DFT results

compound, symmetry, functional, volume per atom [Å³/atom]
Sr3Cu2Sn7, No. 65, DFT (r2SCAN), 27